Task: estimate the HSE03+SOC result for the (010) surface of orthorhombic SrPtZn (No. 62) (8.9 Å film) (remark: doubtful: it includes the strain energy of another functional's geometry).
Answer: surface energy 0.86 J/m^2

Q: What does HSE06+D3(BJ) give for Bi_Sb (next to 3 S and 3 Te) in rhombohedral Sb2S2Te (No. 160) (1 in 14) (remark: doubtful: the cells may differ in a second way, such as a distortion that only some of them made, so their differences needn't come from the stated change)?
A: The theoretical width of the largest electronic gap close to EF is 1.179 eV and the theoretical energy separation between the highest filled and lowest empty states is 1.179 eV.